Computed values

crystal, symmetry, theory, remark, formation energy [eV/atom]
Al3GaAs2Sb2, No. 156, MS-B86bl, -, -0.27
Pd4Se3S5, No. 156, r²SCAN+rVV10, doubtful: it includes the strain energy of another functional's geometry, -0.32
InGa2AlO6, R-3, DFT (PBEsol), -, -2.06
PtLaAs, No. 194, mBEEF, -, -1.48
In2Mg2CaBa, No. 164, optB86b-vdW, -, -0.36
VFeCoSi, F-43m, DFT (PBEsol), -, -0.54
AgCuNi2C8N8, No. 38, rVV10, doubtful, 0.39
BiSnIn2Cu, No. 156, HSE06 hybrid DFT, -, 0.09
In3TeIS, No. 156, SevenNet-l3i5 (machine-learned potential), -, -0.39
SnMo3S6Se2, No. 156, DFT-LDA, doubtful: it includes the strain energy of another functional's geometry, -0.71
IrCe, No. 194, DFT (PBEsol), -, -0.66
VTiC2, No. 194, rSCAN, doubtful: it includes the strain energy of another functional's geometry, -0.75
AuBa, No. 194, DFT (PBEsol), -, -0.60
Hf2Pt2GeSn, No. 160, r2SCAN meta-GGA, -, -1.06
Mn3ZnTe4, No. 160, SevenNet-0 (machine-learned potential), not the ground state, -0.20
Sb3AsS2Se4, Cm, DFT-LDA, -, -0.24
Pt2PbSrBa2O6, No. 8, SCAN+rVV10, doubtful: it includes the strain energy of another functional's geometry, -1.96
AcInS2, P21/m, r2SCAN meta-GGA, -, -1.72
Pb3Ca2O8, No. 12, DFT-LDA, doubtful: it includes the strain energy of another functional's geometry, -1.87
Hg2Zn2STe3, Pm, DFT-LDA, -, -0.28
Hg4ZnSTe4, Cm, DFT (PBEsol), -, -0.21
Hg3MgSeTe3, No. 160, r2SCAN meta-GGA, -, -0.46
Sn2Cd2As3Sb, No. 5, optB88-vdW, -, -0.07
Pb6S2Se3Te, C2/m, optB88-vdW, doubtful: it includes the strain energy of another functional's geometry, -0.59
La2IrPd, Amm2, DFT (PBEsol), -, -0.71
ZrMnCoGe, F-43m, DFT (PBEsol), -, -0.35
AgBi3S6, P-1, r2SCAN meta-GGA, -, -0.25
SnSi9, No. 44, DFT (PBEsol), -, 0.05
Hg4PbTe5, No. 44, r2SCAN meta-GGA, -, -0.20
ScGa3Se2Te4, R3m, DFT-LDA, doubtful: it includes the strain energy of another functional's geometry, -0.47
Ca3SSe2, Immm, DFT (PBEsol), -, -2.09
Ti2HfGeC4, No. 156, BEEF-vdW, -, -0.09